Computed values

## rhodium telluride (Rh₂Te) [Fm3̄m, cubic]
DFT (PBE) results
density: 9.97 g/cm³
energy above competing phases: 55 meV/atom
cohesive energy: 4.78 eV/atom
states at Fermi level: 0.87 per eV per atom